Calculated properties

vacant Ga site holding 2 added H near the interface between amorphous Al2O3 and the amorphous InGaZnO4 beneath it, z = 2.2 Å into amorphous InGaZnO4, with z = 0 at interface 1; TASK (remark: one site in one model; a metastable level in HSE06; the glass itself may hold the carrier; includes a wider rearrangement of the stack; the same calculation in HSE06 missed its lab check); ε(+3/+2) − E_VBM, a-InGaZnO4 0.57 eV; ε(+1/0) − E_VBM, a-InGaZnO4 0.29 eV
the gas-phase ligand exchange PtH2(MeCp)(CH3) + AlH3 → PtH3(MeCp) + AlH2(CH3); PW6B95-D3(BJ)//ωB97X-D3(BJ) (remark: not checked against measurements); enthalpy change of the reaction at 298 K -65.8 kJ/mol
the reactant complex of the gas-phase protolysis Ta(CH3O)(CH3)2Cl2 + CH3OH → Ta(CH3O)2(CH3)Cl2 + CH4, singlet; PBE0-D3(BJ)//ωB97X-D3(BJ) (remark: not checked against measurements); relative enthalpy ΔH at 298 K (isolated reactants taken as zero) -27.5 kJ/mol
HCOOH adsorbed on Mo(321) precovered with 9.0 CO per nm², 1.11 nm² cell; rev-vdW-DF2 (remark: the surface itself rearranges; the layer has a lower arrangement that the search missed; the search may have missed a lower arrangement of the layer); net adsorbate charge (Bader partitioning of the electron density) 0.03 e; work function shift upon adsorption -0.58 eV; highest adsorbate normal-mode frequency (harmonic approximation) 3047 cm⁻¹
fluorinated wurtzite ZnO(10-10), with 11.9 F per nm², etch step *ZnF + *O + HF(g) + H2O(g) → *ZnF-F + *O-H + H2O(g), where F is shared with Zn and Zn (HF splitting its H-F bond over ZnF and O, with H2O as the proton's relay), at a site with one Zn that starts bonded to O at 1.88, O at 1.93, O at 1.99 and F at 2.05 Å, 1.34 nm² cell; r2SCAN+rVV10 (remark: not checked against measurements; the surface is metastable, as it has a lower form); combined adsorption energy E_ads of both molecules in the pre-reaction complex (negative if favourable) -1.66 eV; reaction energy from separated reactants to separated products -1.11 eV; relative energy of the adsorbed product state (separated reactants = 0) -2.13 eV; desorption energy of the gas-phase product 1.02 eV
product complex of the gas-phase ligand exchange Ni(CH2CHCH2)Cp + SiH(CH3)3 → NiHCp + Si(CH2CHCH2)(CH3)3, multiplicity = 1; PW6B95-D3(BJ)//ωB97X-D3(BJ) (remark: not checked against measurements); relative enthalpy ΔH at 298 K (isolated reactants taken as zero) -8.1 kJ/mol
bare Ge(100) in the p(2×2) buckled-dimer reconstruction, Cl atom (in Cl5Si2; bonded to Si; Cl-Si 2.08 Å) of reacted Si2Cl6 (split into Cl5Si2 (on Ge) and Cl (on Ge)), adsorbed at an areal density of 0.78/nm²; r2SCAN+rVV10 (remark: other products may be lower); vertical position with respect to the top non-H surface atom prior to adsorption 1.7 Å
romarchite (SnO), lithium interstitial defect; DD-RSH-CAM + a hydrogenic model with r2SCAN's band mass (remark: an unsure finite-size correction; a lower state may be missing; the host's gap may be too wide; this method missed its lab check); charge-state transition level (+1/0) referenced to the VBM 0.55 eV
alpha-Al2O3, yttrium-germanium pair (Y_{Al}–Ge_{Al}), charge +1, atom: Ge with 6 O at 1.87 to 1.94 Å, part of the defect; r2SCAN ΔSCF (remark: such values missed their lab check); Ge 2p core-level shift with respect to Ge_Al in the +1 charge state -0.19 eV; initial-state Ge 2p binding-energy shift with respect to the Ge_Al defect with charge +1 -0.17 eV; core-hole screening contribution to the Ge 2p binding-energy shift with respect to substitutional Ge_Al with charge +1 -0.02 eV
titanium silicide (TiSi2) (Cmcm), vacancy-mediated migration of rhenium, substituting for Ti, with an Ti vacancy partner, cell setting a < c < b; r²SCAN (remark: not checked against measurements; an upper bound; activation energies built on it missed their lab check); diffusion barrier along [001] 4.95 eV; upper bound on the migration barrier within the (010) plane 5.43 eV; upper bound on the barrier to 3D long-range migration, Em 6.80 eV; peak energy of the highest impurity–vacancy exchange step, measured from the most strongly bound impurity–vacancy pair 4.30 eV
gas-phase abstraction Rh(EtCp)(cod) + OH → Rh(cyclo[C(CH2CH2)CHCHCHCH])(cod) + H2O, cod: 1,5-cyclooctadiene; PBE0-D3(BJ)//ωB97X-D3(BJ) (remark: the same calculation in ωB97M-V missed its lab check on activation energies); enthalpy barrier at 298 K with respect to the free reactants on the doublet potential energy surface -12.1 kJ/mol
the reactant complex of the gas-phase protolysis Ni(Me-amd)2 + N2H4 → Ni(Me-amd)(NH2NH) + HMe-amd, singlet; HMe-amd: N,N'-dimethylacetamidine, Me-amd: N,N'-dimethylacetamidinate; ωB97X-D3(BJ); d(Ni–N) for the bond broken by the reaction 1.90 Å; Mayer bond order of the reaction's scissile Ni–N bond 0.64; d(H–N) for the bond broken by the reaction 1.05 Å; Mayer bond order of the reaction's scissile H–N bond 0.87; Ni–N separation for the bond created by the reaction 1.93 Å; Ni-N MBO (bond formed on reaction) 0.64
the gas-phase reaction Mg(Me-amd)2 → Mg(Me-amd) + Me-amd, Me-amd: N,N'-dimethylacetamidinato; a collision-limit estimate on ωB97M(2)//PBE0-D3(BJ) (remark: not checked against measurements); common logarithm of an upper bound on the high-pressure-limit rate constant in s⁻¹ at 200 °C -26.4; common logarithm of an upper bound on the high-pressure-limit rate constant in s⁻¹ at 300 °C -18.1; common logarithm of an upper bound on the high-pressure-limit rate constant in s⁻¹ at 400 °C -12.3
yttrium aluminum garnet (Al5Y3O12), chromium on the yttrium site, growth conditions chosen to minimise the dopant's formation energy, chemical potentials of 0 eV (Cr) and -3.94 eV (Y) referenced to the elements; r2SCAN with HSE06 band edges (remark: not checked against measurements); formation energy at the VBM for charge state +2 -0.55 eV; formation energy at the VBM for charge state +1 0.01 eV; formation energy at the VBM for charge state 0 1.72 eV; formation energy at the VBM for charge state -1 5.98 eV; formation energy at the VBM for charge state -2 12.33 eV; formation energy (EF = Eg/2) 1.72 eV
a-In-Ga-O (cation ratio In:Ga = 1:1), O vacancy holding one H (charge 0; as H on metal; the missing O was bonded to 3 In and 1 Ga; nearest metals Ga at 1.7 Å, In at 2.2 Å, In at 2.7 Å, In at 2.8 Å and Ga at 3.5 Å); HSE06 (remark: not checked against measurements; a learned potential made the glass); ΔE vs. the mean of the q+1 and q−1 charge states (state q never stable if ΔE > 0) 1.78 eV
amorphous oxide with a metal composition of In:Ga:Zn = 1:2:1, O atom (bonded to 2 Ga and 1 Zn; 3.01 Å from the defect) at an O vacancy (charge 0; the missing O was bonded to 2 In, 1 Ga and 1 Zn; nearest metals Zn at 1.7 Å, In at 2.1 Å, In at 2.1 Å, Ga at 2.5 Å and In at 3.3 Å); LAK on r2SCAN geometries (remark: such values missed their lab check; a learned potential made the glass); ¹⁷O quadrupole coupling constant (C_Q) 5.75 MHz